Calculated properties

crystal; case; theory; remark; isotropic ⁶⁹Ga hyperfine coupling a [MHz]; axial ⁶⁹Ga hyperfine coupling b (A∥ = a + 2b) [MHz]
GaN; tungsten incorporated on the gallium sublattice, charge +1, spin 1, about C3v symmetry, nucleus: Ga with 4 N at 1.93 to 1.98 Å, 3.24 Å from the atom with the most spin, mean of 6 alike; r2SCAN on HSE06 geometries; "the isotropic part lacks core polarization; in a test radical the isotropic part was over 25% off the all-electron value"; 66.3; 2.79